[r2SCAN] LaUCd2Sb2O2 (P4mm), Sb-121 Mossbauer data: site-averaged isomer shift δ_IS (rel. to InSb) = 0.35 mm/s
[r2SCAN] Ta3Ni5Sb5 (C2), 121Sb Mössbauer spectrum: site-averaged isomer shift δ_IS (rel. to InSb) = 2.01 mm/s
[r2SCAN+rVV10] GeSb4S7 (P2_1/m), Sb-121 Mossbauer data: site-averaged isomer shift δ_IS (rel. to InSb) = -5.78 mm/s
[r2SCAN] Ba2IrPd3Sb4 (P-4m2), Sb-121 Mossbauer data: site-averaged isomer shift δ_IS (rel. to InSb) = 0.33 mm/s
[r2SCAN] Ba2Ir3PdSb4 (P-4m2), Sb-121 Mossbauer data: site-averaged isomer shift δ_IS (rel. to InSb) = 1.41 mm/s
[r2SCAN] TaNbFe2Sb2 (Pm), Sb-121 Mossbauer data: site-averaged isomer shift δ_IS (rel. to InSb) = 3.33 mm/s
[r2SCAN] Mn2NiPtSb2 (R3m), Sb-121 Mossbauer data: site-averaged isomer shift δ_IS (rel. to InSb) = 1.69 mm/s
[r2SCAN] NdNiSb2 (P4/nmm), Sb-121 Mossbauer data: site-averaged isomer shift δ_IS (rel. to InSb) = 0.23 mm/s
[r2SCAN] CsSbF4 (Pbam), 121Sb Mössbauer spectrum: site-averaged isomer shift δ_IS (rel. to InSb) = -5.37 mm/s
[r2SCAN+rVV10] GaSb4Te7 (P-3m1), Sb-121 Mossbauer data: site-averaged isomer shift δ_IS (rel. to InSb) = -5.88 mm/s
[r2SCAN] ZrTiSb2 (P21), 121Sb Mössbauer spectrum: site-averaged isomer shift δ_IS (rel. to InSb) = 0.79 mm/s
[r2SCAN+rVV10] NpSb3S6 (P2_1/m), Sb-121 Mossbauer data: site-averaged isomer shift δ_IS (rel. to InSb) = -5.81 mm/s